DFT results

individual rhenium atom adsorbed on W(110) bearing a (2×1) adlayer of oxygen in threefold-coordinated hollows at half-monolayer coverage, including any reaction with the surface
functional: RPBE
remark: the same calculation in r2SCAN+rVV10 missed its lab check; it reacts with the surface, and a lower structure may well be missing
binding energy against the free atom (positive if bound): 4.00 eV

the gas-phase dissociation SbH(NEtMe)2 → SbH(NEtMe) + NEtMe
functional: B2GP-PLYP-D3(BJ)//ωB97X-D3(BJ)
remark: not checked against measurements
bond dissociation energy at 0 K: 2.16 eV

amorphous ternary oxide containing indium and zinc in a mole ratio of 1 to 3, O atom (bonded to 1 In and 3 Zn; 3.07 Å from the defect) at an O vacancy with one H 3.0 Å away (charge -1; as H on metal; the missing O was bonded to 1 In and 3 Zn; the metals nearest to the vacant site are Zn at 1.4 Å, Zn at 1.5 Å, In at 2.1 Å, Zn at 2.5 Å and Zn at 3.2 Å)
functional: r2SCAN meta-GGA
remark: not checked against measurements; a learned potential made the glass; it may ionize in a larger cell; metals trap two of the electrons, and in HSE06 such forms are almost never as stable as charge +1; without the cell's charged background, about 0.2 eV higher per unit of positive charge; with the core hole its sign may differ
initial-state O 1s binding-energy shift (relative to its element's mean in the defect-free film): 0.21 eV
initial-state O 1s binding-energy shift (relative to the same atom without the defect): -0.07 eV

Pd_2 cluster adsorbed on Pt(111), lowest form found, unreacted with the surface
functional: r2SCAN+rVV10
remark: this method missed its lab check; the program warned about an electronic state
binding energy per atom against isolated adatoms (positive if bound): 0.07 eV
energy to detach one atom as an isolated adatom: 0.14 eV
binding energy per atom against free atoms (positive if bound): 3.85 eV

ZnF2 (110) with one ZnF2 unit added, ligand transfer F* + TiCl4 → Cl* + TiFCl3, which hands Cl to the added Zn atom (originally bonded to 5 F), 1.65 nm² cell
functional: r2SCAN+rVV10
remark: not checked against measurements
adsorption energy before reaction (negative if bound): -1.76 eV
reaction energy (from the separated reactants to the adsorbed products, before desorption): -1.27 eV
reaction energy (from the separated reactants to the separated products, in the surface's lowest form found): -0.62 eV

the aqueous cleavage of the Si-Si bond of SiH2-Si on an edge of a ten-atom cage cut from silicon and capped with H, as on a (100) face (a cluster model of silicon) by HF2⁻, 3 further explicit waters, etchant at 1 mol/L, associative path
functional: ωB97M-V/SMD//B3LYP-D4
remark: this method missed its lab check; rough, as its top isn't a saddle; B3LYP-D4 and ωB97M-V disagree, so the saddle may be misplaced
gas-phase electronic part of the Gibbs energy barrier at 25 °C: -61.8 kJ/mol
continuum solvation part of the Gibbs energy barrier at 25 °C: 97.1 kJ/mol
zero-point part of the Gibbs energy barrier at 25 °C: 3.3 kJ/mol
thermal enthalpy part of the Gibbs energy barrier at 25 °C: 3.2 kJ/mol

perovskite BaTiO3 with 4 La for Ba and 4 Ga for Ti in 8 formula units, one quasi-random cell, stress-free, space group Cc, pseudocubic axes a ≤ b ≤ c
functional: r2SCAN+rVV10
remark: this method missed its lab check
soft-mode frequency along a: 81 cm-1
soft-mode frequency along b: 81 cm-1
soft-mode frequency along c: 93 cm-1
soft-mode share of the ionic permittivity along a: 0.13
soft-mode share of the ionic permittivity along b: 0.13
soft-mode share of the ionic permittivity along c: 0.20

V_Ge near the pseudomorphic Ge/Si(001) interface, 8.0 Å into the Ge from interface 1, at a site bonded to 4 Ge
functional: HSE06 hybrid DFT
remark: one site in one model; shallow levels aren't counted
stable charge with the Fermi level at the VBM of Ge: 0.00 e
stable charge with the Fermi level at the CBM of Ge: -2 e

β-Si3N4 (0001) surface without adsorbates, N atom (bonded to 2 C and W, and to Si of the surface; one of 2 alike) of intact adsorbed W(NtBu)2(NMe2)2, coverage 0.67 per nm²
functional: HSE06 ΔSCF on r2SCAN+rVV10 geometries
remark: its lab check passed, but had no case like this; the surface is metastable, as it has a lower form; partly dissociated, with a bond stretched by over 18%
core-level N 1s binding energy (from the vacuum level of the adsorbate-free surface, calibrated to one measured line): 404.87 eV
core-level N 1s binding-energy shift (relative to the substrate's own line): 2.21 eV

the aqueous cleavage of the Sn-O bond of Sn(CH3)(OH)2-OSn(OH)2CH3 (a cluster model of a tin-oxo resist) by H2O2 (keeping its O-O bond), 3 further explicit waters, etchant at 1 mol/L, a path on which the metal first binds the new group
functional: r2SCAN-D4/SMD//B3LYP-D4
remark: this method missed its lab check; the metal has fewer neighbors than in many solids, so may react far more easily than its film; the metal may hold too few waters; ωB97M-V's barriers on metals are below measured ones; forms with a further bridge, which can be much lower, were left out
Gibbs energy barrier at 25 °C (largest rise from the reactants or any minimum reached first): 17.5 kJ/mol
log10 of the Eyring rate per bond in s⁻¹ (25 °C, 1 mol/L of etchant): 9.7

wurtzite ZnO (P63mc), Cu–Mg complex (CuZn–MgZn), charge +1, spin 1, about C1 symmetry, nucleus: Zn with 4 O at 1.95 to 2.04 Å, 3.29 Å from the atom with the most spin
functional: HSE06 hybrid DFT
remark: the isotropic part lacks core polarization
isotropic ⁶⁷Zn hyperfine coupling a: -3.77 MHz
axial ⁶⁷Zn hyperfine coupling b (A∥ = a + 2b): -0.43 MHz

interstitial H near the interface of nitrided SiO2 on Si0.75Ge0.25(110) strained to Si, 0.5 Å into the amorphous SiO2 from interface 1, bonded to 1 N at charge +1, bonded to 1 Si at charge -1
functional: HSE06 hybrid DFT
remark: one site in one model
net spin moment (charge state +1): 0.00 μB
length of the H atom's shortest bond, to N (charge state +1): 1.031 Å
intrinsic atomic orbital (IAO) charge of the H atom (charge state +1): 0.32 e

amorphous Ga-Zn oxide (Ga:Zn = 1:2), Zn atom (bonded to 4 O; 3.86 Å from the defect) at an O vacancy holding one H (charge +1; as H on metal; the missing O was bonded to 4 Zn; nearest metals Zn at 1.7 Å, Zn at 2.0 Å, Zn at 2.2 Å, Zn at 2.7 Å and Zn at 3.2 Å)
functional: LAK on r2SCAN geometries
remark: such values missed their lab check; a learned potential made the glass
quadrupole coupling C_Q of ⁶⁷Zn: 32.8 MHz

α-cristobalite SiO2(101) with 4.9 Q3 silanols (single Si-OH) per nm², reaction O-Cu(hfac)* + H2O → O-Cu(OH)* + Hhfac (co-reactant's ligand exchange; following O-H* + Cu(hfac)2 → O-Cu(hfac)* + Hhfac; the grafted Cu is bonded to one O of the surface), 1.63 nm² cell
functional: transition-state theory on HSE06-D3(BJ)//r2SCAN+rVV10
remark: r2SCAN+rVV10 missed its lab check on barriers; a higher saddle may lie on the way; the products lie above the transition state
log10 of the rate of crossing the barrier in s⁻¹ (from the gas at 1 Torr, per free site, 200 °C): -1.9
log10 of the rate of crossing the barrier in s⁻¹ (from the gas at 1 Torr, per free site, 300 °C): -1.3
log10 of the rate of crossing the barrier in s⁻¹ (from the gas at 1 Torr, per free site, 400 °C): -0.8
log10 of the rate constant of crossing the barrier in s⁻¹ (from the adsorbed state, 100 °C): -3.8
log10 of the rate constant of crossing the barrier in s⁻¹ (from the adsorbed state, 200 °C): -0.3
log10 of the rate constant of crossing the barrier in s⁻¹ (from the adsorbed state, 300 °C): 2.0

N on O's site with added F near the interface of amorphous HfO2 on amorphous In2O3, 0.6 Å into the amorphous In2O3 from interface 1
functional: HISS
remark: one site in one model; its depth differs with its charge; not checked against measurements
binding energy (positive if bound) relative to a free F atom (charge -1 before and after): 3.74 eV
binding energy (positive if bound) relative to a free F atom (Fermi level at the CBM of amorphous In2O3): 3.74 eV

fluorinated monoclinic HfO2(-111) surface (18.3 F/nm²), Cl atom (in a molecule with no bond to the surface; bonded to 2 F) of intact adsorbed ClF3, coverage 0.76 per nm²
functional: PBEsol ΔSCF on r2SCAN+rVV10 geometries
remark: not checked against measurements; the surface is metastable, as it has a lower form; partly dissociated, with a bond stretched by over 18%; a bond of the surface opens; less sure, as electrons probably drifted into a level that the hole pulls down; a charge-transfer final state, so the main line may lie higher; functionals disagree widely
core-level Cl 2p3/2 binding-energy shift (relative to Cl bonded to 3 F in gaseous ClF3): -0.76 eV

S/Mo(110) at a coverage of 1.2 atoms/nm², recoil ejection of MoS from the surface, kick along the outward normal to the group MoS as a whole with ligands that it shared with its neighbours, which has 10 Mo-Mo and 3 S-Mo bonds to the surface and whose Mo lies 1.66 Å below the highest atom, 0.84 nm² cell at 0 K, one trajectory after a recoil of 10.77 eV, the departing fragment being the kicked atoms with any ligands that hung on them, less any that have broken away
functional: r2SCAN molecular dynamics
rise of the departing fragment (at 14.31 fs): 0.56 Å
rise of the departing fragment (at 28.76 fs): 1.05 Å
rise of the departing fragment (at 47.12 fs): 1.56 Å
rise of the departing fragment (at 69.28 fs): 2.05 Å
rise of the departing fragment (at 101.69 fs): 2.53 Å
rise of the departing fragment (at 169.54 fs): 3.04 Å

MgZnO2 (Pmc21), K-for-Mg substitution (KMg), an ordered alloy
functional: r2SCAN meta-GGA
Bader charge of the K atom (defect charge -1): 0.77 e

zinc blende ZnO with Hf on 2.08% of the cation sites and compensating vacancies on 2.08% of the cation sites, stress-free, one quasi-random Zn46HfO48 cell
functional: HSE06 on r2SCAN+rVV10 geometries
remark: this method missed its lab check
theoretical band gap (counting any defect levels): 2.33 eV

vacant arsenic site near the boundary between the HfO2 overlayer and gallium-terminated GaAs(001), 7.6 Å into the GaAs from interface 1, the upper cation-terminated (001) face of GaAs against HfO2, at a site bonded to 4 Ga
functional: HISS
remark: one site in one model; a metastable level in HSE06; the defect moves or rebonds away from this site; includes a wider rearrangement of the stack; the same calculation in HSE06 missed its lab check
transition level above valence band of GaAs (-2/-3): 0.90 eV

β-Ga2O3, Hf–vacancy complex (HfGa–VGa), on the Ga site with 4 O neighbours at a mean 1.84 Å and the Ga site with 4 O neighbours at a mean 1.84 Å, net spin 2 μB at charge +2 and 1 μB at charge +1
functional: HSE06 hybrid DFT
remark: one charge is never the lowest (negative U); the pair isn't bound at some charges; the host also self-traps holes; such energies were too low in their lab check
vertical photoionization energy (hole release from charge +2): 3.79 eV

amorphous In-Ga-Zn oxide (In:Ga:Zn = 2:1:3), In atom (neighbours O at 2.06, 2.09, 2.12, 2.19 and 2.44 Å; nearest metal Ga at 3.40 Å; 2.34 Å from the defect) at an O vacancy (charge +2; the missing O was bonded to 2 In and 2 Zn; nearest metals In at 2.3 Å, In at 2.6 Å, Zn at 2.7 Å, Zn at 3.0 Å and Zn at 3.1 Å)
functional: r2SCAN ΔSCF
remark: not checked against measurements; a learned potential made the glass; without the cell's charged background, about 0.2 eV higher per unit of positive charge
core-level In 3d binding-energy shift (relative to its element's mean in the defect-free film): 0.29 eV

hydroxylated anatase TiO2 (001) facet with 4.7 singly coordinated OH groups per nm², C atom (in C6H16N, which has no bond to the surface; bonded to 3 H and C; one of 3 alike) of reacted NEt3 (turned into C6H16N (with H from the slab, with no bond to the surface)), coverage 0.78 per nm²
functional: HSE06 ΔSCF on r2SCAN+rVV10 geometries
remark: the real surface's full reconstruction is left out; other products may be lower
core-level C 1s binding energy (from the vacuum level of the adsorbate-free surface, calibrated to one measured line): 291.29 eV

4H-SiC, Mg–O complex (Mg_Si–O_i), 4H polytype, charge +1, Cs symmetry, atom: the defect's O, with 1 C, 1 Si and 1 Mg as neighbours
functional: r2SCAN meta-GGA
on-site force constant (stiffest axis, with all other atoms held): 48.0 eV/Å²
on-site force constant (middle axis, with all other atoms held): 20.9 eV/Å²
on-site force constant (softest axis, with all other atoms held): 4.65 eV/Å²

short-circuited SrRuO3/PbTiO3/SrRuO3 (001) capacitor with a tetragonal P4mm film and RuO2-terminated electrodes, 17 cation planes thick, ending in PbO, cubic perovskite SrRuO3 strained to fit the film, abrupt single-domain model, with La in place of all the outermost cations at its top interface, polarized away from the top interface, reached by spontaneous reversal from the opposite polarity, planes counted from the interface that the polarization points away from
functional: r2SCAN+rVV10
remark: not checked against measurements
out-of-plane polar cation-anion offset in cation plane 13: 0.38 Å
out-of-plane polar cation-anion offset in cation plane 14: 0.29 Å
out-of-plane polar cation-anion offset in cation plane 15: 0.37 Å
out-of-plane polar cation-anion offset in cation plane 16: 0.28 Å
out-of-plane polar cation-anion offset in cation plane 17: 0.36 Å

WC (P-6m2), Ga-for-C substitution (GaC), rich limits set by the pure elements or spontaneous vacancies, ignoring other compounds
functional: PBEsol on r2SCAN geometries
remark: not checked against measurements
solution energy (W-rich, Ga from bulk Ga): 5.32 eV
solution energy (C-rich, Ga from bulk Ga): 5.81 eV

a free-standing (100) film of 6 cation layers cut from polar orthorhombic (Pca21) HfO2, polar axis c, 1×2 cell, bare, doped with 1 Al for Hf and 1 interstitial H per 51 Å² cell, dopants in the outermost cation layer
functional: r2SCAN+rVV10
remark: not checked against measurements; the doped film is only metastable
mean change on doping in the bond vectors of cation layer 1 (counted from the face near the dopants): 0.36 Å
mean change on doping in the bond vectors of cation layer 2 (counted from the face near the dopants): 0.18 Å
mean change on doping in the bond vectors of cation layer 3 (counted from the face near the dopants): 0.06 Å
mean change on doping in the bond vectors of cation layer 4 (counted from the face near the dopants): 0.03 Å
mean change on doping in the bond vectors of cation layer 5 (counted from the face near the dopants): 0.02 Å
mean change on doping in the bond vectors of cation layer 6 (counted from the face near the dopants): 0.01 Å

rearranged OH-terminated amorphous InGaZnO4 after adsorption of 5.2 HCl/nm², removal of one surface atom as H2O(g), 1.16 nm² cell
functional: HSE06//r2SCAN+rVV10
remark: not checked against measurements; a rebuilt layer, which a real surface needn't reach; an upper bound; one patch of a glass that a learned potential made
removal energy (at the easiest site found, with any ligands taken from the surface): 0.76 eV

bare (0001)-oriented Ru, band of the antisymmetric N-H stretch of NH2 bonded to two Ru (2 modes per cell) at the reacting site after the step N2H4 → NH2* + NH2* (N2H4 dissociates at its N-N bond), 1.0 nm² cell
functional: rev-vdW-DF2
remark: not checked against measurements; the product may have lower forms
infrared intensity (per cell, field normal to the surface): 0.0 km/mol

shorted metal-ferroelectric-metal structure of Pca2_1 Hf0.5Zr0.5O2(001) with Ti-terminated TiN(111) as top and bottom electrodes, 8 cation planes thick, ordered alloy, rock-salt TiN strained to fit the film, abrupt single-domain model, polarization counted from cubic fluorite, with 1/2 O removed for each outermost cation at its top interface, polarized away from the top interface
functional: HSE06 band edges on the r2SCAN+rVV10 line-up
remark: this method missed its lab check; the film became distorted at an interface
electron barrier (interface that the polarization points toward): 0.84 eV

SiIOC(CH3)(CHC(CH3)(O)) adsorbed on Sc/Si-terminated ScSi(010) (axes c < a < b)
functional: optB88-vdW//rev-vdW-DF2
remark: the same calculation in rev-vdW-DF2 missed its lab check; some starts fell apart, so it may be short-lived
formation energy (against CH4(g), H2O(g), SiH4(g), HI(g) and H2(g)): 0.24 eV

monoclinic ZrO2, Mg–Y complex (MgZr–YZr), charge -1, atom: O with 1 O at 1.49 Å, 1 Mg at 2.07 Å, 1 Zr at 2.23 Å and 1 Y at 2.86 Å, 2.1 Å from the defect
functional: r2SCAN ΔSCF
remark: such values missed their lab check
core-level O 1s binding-energy shift (relative to the same site in the perfect crystal): 2.10 eV
core-level O 1s binding-energy shift (relative to the mean over O's sites in the perfect crystal): 1.87 eV
initial-state part of the O 1s shift (relative to the same site in the perfect crystal): 1.81 eV
final-state (screening) part of the O 1s shift (relative to the same site in the perfect crystal): 0.29 eV